Calculated properties

amorphous InGaZnO4 of low density (5.24 g/cm³), O atom (bonded to 1 Ga and 3 Zn; to 1 Ga and 2 Zn without the defect; 3.07 Å from the defect) at an O vacancy holding one H (charge +1; as H on metal; the missing O was bonded to 2 In and 2 Zn; nearest metals Zn at 1.7 Å, In at 2.3 Å, Zn at 2.4 Å, In at 2.8 Å and Zn at 4.3 Å) by LAK on r2SCAN geometries (remark: such values missed their lab check; a learned potential made the glass; includes a lasting rearrangement of the glass) → ¹⁷O quadrupolar coupling constant C_Q -1.57 MHz